compound, space group, case, method, remark, result, experimental value
Hf2Sn2Se5S3, -, nanosheet, PBEsol, -, work function 6.07 eV, -
molybdenum antimonide, Im-3m, "Sn_Sb (7-fold site), 1 in 28", PBEsol, -, unit cell dimension a 9.544 Å; ⟨d⟩ from the doped site to its 7 NNs 2.946 Å; ΔV/V (per-atom volumes) 0.072 %, -
Ga2AlP3, I-4m2, -, PBEsol, -, frequency of the highest optical mode at Γ in the computed cell 444.7 1/cm, -
ordered W0.5Mo0.5Si2 (110), P4/mmm, 9.1 Å film, PBE, -, mean NN distance 2.545 Å; distance between the top and bottom atomic planes of the slab 6.956 Å; minimum nearest-neighbour distance 2.516 Å, -
GaAlN2, Pmn21, "(100) surface, 6.3 Å film", HSE06@PBE, -, electron affinity 3.31 eV, -
Ca3LaSi8, P-4m2, -, r2SCAN, -, density of electronic states g(E) within roughly 0.4 eV on either side of the Fermi level 0.265 states/eV per atom, -
TaWSSe3, P3m1, "neutral V_S, 24-atom cell", rev-vdW-DF2, -, average outward relaxation of the first-neighbor shell around the defect 0.200 Å; max. displacement of host atoms 0.365 Å, -
silicon (111), -, "9.4 Å film, hydrogen-capped", HSEsol, -, calculated band gap 1.71 eV, "bulk Si (adamantine, Fd-3m): band gap = 1.12 eV (300 K)"
ZnSiO3, R3c, -, HSE06, -, calculated band gap 5.75 eV, -
PbSnSSe, R3m, "(11-20) surface, 8.4 Å film", HSE06, -, electron affinity 3.41 eV, -
zinc-blende gallium nitride (110), -, 11.1 Å film, PBE0@PBE, -, ionization potential 6.95 eV, GaN (P63mc): ionisation energy = 7.5 eV (p-type; sum of electron affinity and band gap)
marcasite-type iron diselenide, Pnnm, "I_Se, 1 in 16", LDA, "doubtful: the moment doesn't fit the electron count, so bands are partly filled on this k-mesh", net μ_spin per cell 0.860 μ_B; largest local spin magnetic moment μ_spin 0.146 μ_B, -
ordered Mg0.2Zn0.8Te (11-20), R3m, 6.5 Å film, r2SCAN, -, specific surface energy 0.34 J/m2, -
SnPb3S4, Pm-3m, -, LDA, -, E_form -0.57 eV per atom, -
Zn2SSe, P-4m2, "neutral S vacancy, 32-atom cell, from the pure elements", SevenNet-0 (machine-learned potential), -, defect formation energy 3.74 eV, -
C15 ZrV2, Fd-3m, "neutral V vacancy, 24-atom cell, Zr-rich", r2SCAN, -, defect formation energy 2.11 eV, -
Al5PAs3Sb, Cm, "(010) surface, 6.1 Å film", r2SCAN+D3(BJ), -, electron affinity 4.99 eV, -
NiS, P42/mmc, "(101) surface, 8.5 Å film", HSE06, -, ionization potential 6.14 eV, -
GaAl2N3, P3m1, "neutral V_Al (site 1 of 2), 24-atom cell", r2SCAN, doubtful, net μ_spin per cell 3 μ_B, -
Zn5S2Se2Te, R3m, "(11-20) surface, 7.9 Å film", PBE, -, electron affinity 3.10 eV, -
CuAl5, P2/m, "(001) surface, 13.3 Å film", EAM (force field), -, specific surface energy 0.92 J/m2, -
Ti4Al2CN (10-10), P-3m1, 13.0 Å film, PBEsol, -, density of electronic states g(E) within roughly 0.2 eV on either side of the Fermi level 0.644 states/eV per atom, -
boron nitride (110), F-43m, 14.0 Å film, HSE06@PBE, -, electron affinity 3.62 eV, "BN (cubic, F-43m): electron affinity = -0.3 eV"
ordered Sn0.5Ge0.5O, P4/nmm, "F_O (next to 4 Ge), 1 in 16", rVV10, -, unit cell dimension a 3.789 Å; lattice constant c 9.291 Å; ⟨d⟩ from the doped site to its 4 NNs 2.312 Å; ΔV/V (per-atom volumes) -0.931 %, -